At the r²SCAN ΔSCF on r²SCAN+rVV10 geometries level, a C atom (in a molecule with no bond to the surface; bonded to H and 2 C; one of 2 alike) of intact adsorbed thiophene on a-HfO₂ (6.7 OH/nm²) (areal coverage of 0.84 per square nanometer) (remark: not checked against measurements; one small patch, and a learned potential made the glass) shows a core-level C 1s binding-energy shift (relative to C bonded to H and 2 C in gaseous thiophene) of -0.99 eV, an initial-state part of the C 1s shift (relative to C bonded to H and 2 C in gaseous thiophene) of 0.21 eV and a final-state (screening) part of the C 1s shift (relative to C bonded to H and 2 C in gaseous thiophene) of -1.20 eV.